[harmonic transition-state theory on rev-vdW-DF2] reaction Ti(CH3CH(CH3)OH)(CH3CH(CH3)O)3N* → Ti(CH3CH(CH3)O)3N* + CH3CH(CH3)OH* on N/Ti-terminated TiN(100) (remark: this method missed its lab check on barriers): lg(k_fwd/s⁻¹) at 200 °C = 8.2, lg(k_fwd/s⁻¹) at 300 °C = 9.1, lg(k_fwd/s⁻¹) at 400 °C = 9.7, base-10 logarithm of the per-site reverse rate constant in s⁻¹ at 300 °C and unit coverages = 8.4
[harmonic transition-state theory on RPBE//rev-vdW-DF2] surface reaction CH3C(O)CHCHCHCH_ads → CH3C(O)CHCHCHC_ads + H_ads on single-crystal Rh(211): lg(k_fwd/s⁻¹) at 200 °C = 8.4, lg(k_fwd/s⁻¹) at 300 °C = 9.2, lg(k_fwd/s⁻¹) at 400 °C = 9.8, base-10 logarithm of the per-site reverse rate constant in s⁻¹ at 300 °C and unit coverages = 2.6